Calculated properties

Sc4AsTe4 in I4/m by r²SCAN+SOC -> volume 27 Å³/atom
ordered HgSe0.5Te0.5 in Pmn21 by DFT-PBEsol -> volume 32 Å³/atom